Sn3Si2C (I-4m2) by LDA → volume 22.4 Å³/atom
As3N5 (Imm2), -1.2% (100) biaxial strain by r²SCAN → lattice constant a 2.843 Å, lattice constant b 13.56 Å, lattice constant c 4.609 Å, density 5.511 g/cm³, mean distance to the nearest neighbour 1.808 Å, shortest distance from As to its first shell of neighbours 1.749 Å
TiNaKF6 (F-43m) by PBEsol (remark: doubtful: it includes the strain energy of another functional's geometry) → energy of formation -3.24 eV/atom
PbSi7 (Pm) by PBE → calculated band gap 0.00 eV
InAuNiZr2 (Cmmm), [001]–[010] shear strain: +2.4% by PBEsol → mean distance to the nearest neighbour 2.660 Å, shortest distance from In to its first shell of neighbours 2.866 Å, longest distance from In to its first shell of neighbours 3.375 Å
BiAgCl4 (C2/m) by PBE+D3(BJ) → volume 27.6 Å³/atom
Ti6BSi2 (P-62m), -0.8% (0001) biaxial strain by PBEsol → strain normal to the (0001) plane 0.660 %
SnPd2Eu2 (P4/mbm) by PBE+U → net moment 2.85 μB/atom